[DFT (r2SCAN)] TeSe3O8 [Pm]: magnetic moment per atom = 0.0 μB per atom
[DFT-PBE] CsTbCdTe3 [Cmcm] (remark: 4f moments left out): magnetic moment per atom = 0.0 μB per atom